Calculations on F adatom on clean Ru(10-10) (coverage 1.09 per nm²) with r2SCAN+rVV10 yield a net Bader charge on the adsorbate of -0.65 e, a work function change on adsorption of 0.32 eV and a magnitude of the adsorbate's Hirshfeld spin moment of 0.00 μB.

Calculations on HCOO on CH2CHCH2/Mo(110) at a precoverage of 2.7 CH2CHCH2/nm² (1.12 nm² cell) with rev-vdW-DF2 yield a net Bader charge on the adsorbate of -1.38 e, a work function change on adsorption of 0.00 eV and a highest harmonic wavenumber of the adsorbate of 2953 cm-1.